We ran rev-vdW-DF2 on In<sub>2</sub>GaAlP<sub>4</sub> in Cm and found that its theoretical band gap is 1.13 eV. As measured, Al0.25Ga0.25In0.5P (alloy, F-43m) has a band gap of 2.25 eV (disordered alloy, at direct-indirect crossover composition).
We ran hybrid DFT (HSE06) on MgZnTl2F6 in Fm-3m and found that its theoretical band gap is 5.14 eV.